Simulation summary

[HSE06 hybrid DFT] B₄AlPSb₄ (R3m): atomic volume = 18.4 Å^3/atom